Calculated properties

formula & space group & system & theory & remark & electronic density of states near the Fermi level (within about 0.4 eV) [states/eV per atom] \\
\hline
TiPdNi$_{4}$ & F$\bar{4}$3m & - & AM05 & - & 1.160 \\
CsTcCl$_{6}$ & R$\bar{3}$m & Rb$_\text{Cs}$ center, site fraction 1/4 & DFT-r2SCAN & doubtful: the average over energy may be far from the value at the Fermi level itself, and can even change the other way & 0.901 \\
VMoP2 & P-3m1 & - & DFT-r2SCAN & - & 0.441 \\
Ta$_{4}$CoSi & P4/mcc & - & r2SCAN-L & - & 0.745 \\